MoWSnS6 (Cm) by DFT-LDA (remark: doubtful) -> hole mass (harmonic mean over directions) 1.087 m_e
Ti6WAl5 (Cmmm) by r2SCAN meta-GGA -> calculated band gap 0.0 eV
Sb3Se2S (P1) by rev-vdW-DF2 -> volume 28 Å³ per atom
Zn2MgSrGe2, (11-20) film, about 9 Å thick (on the ordered crystal's own axes), with Ag for the outermost Zn by HSE06 hybrid DFT (remark: doubtful: this k-mesh is coarse for a metal) -> work function 3.8 eV
VNbNaScO7 (P1) by r2SCAN meta-GGA (remark: doubtful) -> mean electron effective mass 4.18 electron masses
AuNi2Sc (P4/mmm), neutral Au on the Sc site (Au(Sc)), 32-atom cell, from the pure elements by PET-OMat-S (machine-learned potential) -> formation energy 2.1 eV
Cu2Pt3Ba (P6/mmm), neutral vacancy on the Cu sublattice (V(Cu)), 36-atom cell by DFT (PBEsol) -> density of states within about 0.4 eV of the Fermi level 0.556 states/eV per atom
IrTaSi (Pnma) by HSE06 hybrid DFT -> density of states within about 0.4 eV of the Fermi level 0.178 states/eV per atom
Ti5FeN6 (C2/m), (010) surface, 4.5 Å film by r2SCAN meta-GGA (remark: not the ground state) -> density of states within about 0.2 eV of the Fermi level 0.427 states/eV per atom, spin polarisation near the Fermi level 29.17 %, largest spin moment on one atom 2.854 μB
TaBiBa2O6 (R-3), Pd-on-Bi substitution (Pd(Bi)), 1 in 4 by r²SCAN+rVV10 (remark: doubtful: the moment doesn't fit the electron count, so bands are partly filled on this k-mesh) -> net spin moment of the cell 1.75 μB, largest spin moment on one atom 1.260 μB
Sn2Sr3O7 (Cmcm), S-on-O substitution (S(O)) (site 2 of 4), 1 in 14 by HSE06 hybrid DFT -> calculated widest gap near the Fermi level 2.712 eV, calculated gap between filled and empty levels 2.712 eV
Ga3P2As (R3), Sb-on-As substitution (Sb(As)) (site 1 of 2), 1 in 4 by evGW0@r²SCAN -> calculated widest gap near the Fermi level 1.765 eV, calculated gap between filled and empty levels 1.765 eV
Ni3PdPt2 (C2), Ga-on-Ni substitution (Ga(Ni)) (site 3 of 3), 1 in 18 by vdW-DF-cx (remark: doubtful: it includes the strain energy of another functional's geometry) -> substitution energy -1.1 eV
Al4PAsSb2 (Cm), (010) surface plane, 4.1 Å film by HSE06 hybrid DFT -> calculated band gap 2.4 eV
MnSn2O2Cl2, S substituting for Cl in a sheet, 1 in 10 by r2SCAN meta-GGA (remark: not the ground state) -> lattice constant a 3.594 Å, lattice constant b 11.95 Å, height between the outermost atoms 3.780 Å, mean distance from the doped site to its 2 nearest neighbours 2.397 Å, change in area per atom -1.444 %
CuIrBa2 (R3m), neutral vacancy on the Ir sublattice (V(Ir)), 28-atom cell by HSE12 -> density of states within about 0.4 eV of the Fermi level 0.428 states/eV per atom
NiHf3Si3 (C2/m), Co-on-Ni substitution (Co(Ni)), 1 in 6 by HSEsol -> density of states within about 0.4 eV of the Fermi level 0.327 states/eV per atom
ZrTiC2 (R-3m), (11-20) surface, 6.4 Å film by DFT (PBEsol) -> work function 3.4 eV
Pt3PdY6La4 (P1) by DFT (PBEsol) -> mean distance from Pd to its 7 nearest neighbours 2.951 Å
AlZr6As2 (P-62m), (10-10) surface plane, 6.3 Å film by HISS -> density of states within about 0.2 eV of the Fermi level 0.794 states/eV per atom
MnCa5Se6 (C2/m), Sb-on-Se substitution (Sb(Se)) (site 2 of 2), 1 in 18 by HSE06 hybrid DFT -> calculated widest gap near the Fermi level 1.249 eV, net spin moment of the cell 14 μB, largest spin moment on one atom 4.565 μB
Sn3Ge5Si4 (Pm), B substituting for Si (next to 3 Ge and 1 Si), 25% B by SG4 -> density of states within about 0.4 eV of the Fermi level 0.175 states/eV per atom
B3 ZnO, As-on-Zn substitution (As(Zn)), 1 in 16 by DFT (PBEsol) -> substitution energy 2.9 eV
VCoO4 (Cmcm), (100) surface plane, 8.1 Å film by r2SCAN meta-GGA -> ionization potential 6.1 eV
Y5SiSe5 (C2/m) by HSE12 -> density of states within about 0.4 eV of the Fermi level 0.179 states/eV per atom
InZn2AgSc4 (R-3m) by r2SCAN meta-GGA -> lattice constant a 4.830 Å, lattice constant c 23.65 Å
MgAs3P (Pc) by PET-OMat-S (machine-learned potential) -> formation energy -0.2 eV per atom
CoLaSr (Cmcm), (100) surface plane, 3.9 Å film by HSE06 hybrid DFT (remark: doubtful: a label or description may not fit the structure that was computed) -> density of states within about 0.2 eV of the Fermi level 0.906 states/eV per atom
Cu2Y2Te (P-6m2), Mn-on-Cu substitution (Mn(Cu)) (site 2 of 2), 5.56% Mn by DFT (PBEsol) (remark: doubtful) -> net spin moment of the cell 2.549 μB
Zn2SiO4 phase II, Cr-on-Zn substitution (Cr(Zn)), 1 in 12 by r2SCAN meta-GGA -> net spin moment of the cell 4 μB, largest spin moment on one atom 3.229 μB
Bi2Te3-type In2Te3 (R-3m), Ca-on-In substitution (Ca(In)), 1 in 14 by r2SCAN meta-GGA (remark: doubtful: the cells may differ in a second way, such as a distortion that only some of them made, so their differences needn't come from the stated change) -> density of states within about 0.4 eV of the Fermi level 0.367 states/eV per atom
Ir3Y5 (P6_3/mcm), Ta-on-Y substitution (Ta(Y)) (14-fold site), 1 in 20 by BEEF-vdW -> density of states within about 0.4 eV of the Fermi level 0.763 states/eV per atom